Simulation summary

| Formula | Space group | System | Functional | Remark | Conduction band minimum below the vacuum level [eV] | measured |
|---|---|---|---|---|---|---|
| potassium hexafluorobromate (KBrF₆) | R3̄ | (112̄0) slab, 11.3 Å thick film | DFT-LDA | - | 5.38 | - |
| zirconium disulfide (ZrS₂) | - | neutral S_{Zr} in a sheet, supercell of 36 atoms at an in-plane biaxial strain of -0.75% | DFT-LDA | doubtful | 5.51 | - |
| Janus SnSSe | P3m1 | 2D sheet, number of layers: 2 | PBE+D3(BJ) | doubtful | 5.54 | - |
| double perovskite LiLa₂TaO₆(010) surface | - | 5.8 Å thick film | vdW-DF-cx | - | 1.48 | - |
| indium(I) iodide (InI) | Cmcm | 2D sheet, number of layers: 2 | rev-vdW-DF2 | - | 3.21 | - |
| Hf₂ZrS₃Se₃ | - | 2D sheet | WC | doubtful | 5.11 | - |
| α-tin monosulfide(010) surface | - | 6.0 Å thick film | DFT (PBE) | - | 4.27 | SnS (Pnma): electron affinity = 3.65 eV (single crystal, 300 K, XPS and IPES) |
| InGaSe₂ | R3m | 2D sheet, number of layers: 4 | r2SCAN+D3(BJ) | doubtful | 4.08 | - |
| silicon arsenide (SiAs) | - | 2D sheet | DFT-LDA | - | 3.75 | - |
| Ge₅Si(112̄0) surface | P3m1 | H-terminated 8.1 Å slab | DFT-LDA | - | 3.59 | - |
| GeSSe | - | sheet | DFT (r2SCAN) | doubtful | 5.59 | - |
| antimony triselenide (Sb₂Se₃) | Pnma | 2D sheet, number of layers: 2 | r2SCAN+D4 | - | 4.19 | Sb2Se3 (Pnma): electron affinity = 4.15 eV |
| Cd₂SeTe(112̄0) surface | P3m1 | 4.5 Å thick film | MS2 | - | 3.48 | - |
| BiSbTe₃ | P2/m | 2D sheet, 1 monolayer | PBE+D3(BJ) | - | 4.23 | - |
| CdZn₄SSe₄(100) surface | Imm2 | 4.1 Å thick film | PBE+D3 | - | 3.29 | - |
| hexagonal zinc telluride(101̄0) surface | P6₃mc | 7.5 Å thick film | WC | - | 3.57 | ZnTe (zincblende, F-43m): electron affinity = 3.53 eV (300 K) |
| O3-type sodium chromium disulfide(112̄0) surface | - | 7.1 Å thick film | DFT (PBE) | - | 3.79 | - |
| Hf2ZrSe6 | P-31m | sheet, 1 layer | PBE0@PBE | - | 4.36 | - |
| cuprite copper(I) oxide(111) surface | - | 12.2 Å thick film | DFT (PBEsol) | - | 4.33 | Cu2O (cuprite, Pn-3m): electron affinity = 3.3 eV (approximate) |
| Cd2ZnTe3 | P3m1 | (11-20) surface, 9.2 Å film | HSE06@PBE | - | 3.64 | - |
| CsTlClI(110) surface | P4mm | 14.1 Å thick film | DFT-LDA | - | 2.37 | - |
| 3R-MoSSe | R3m | 2D sheet, number of layers: 3 | PBE+D2 | doubtful | 5.44 | - |
| As2Se3 | - | neutral As vacancy in a sheet, 30-atom cell | DFT (PBE) | doubtful | 4.49 | - |
| yttrium sesquichloride (Y₂Cl₃) | C2/m | (010) slab, 5.8 Å thick film | DFT (PBE) | - | 2.93 | - |